{"compound": "CoPt2Ni", "space_group": "P-1", "method": "PBEsol+DMFT", "highest long-lived on-site d-electron moment in the paramagnetic (PM) phase [μB]": 1.529, "highest instantaneous on-site magnetic moment of the d electrons [μB]": 1.855, "ratio of the quasiparticle effective mass to the band mass": 3.195}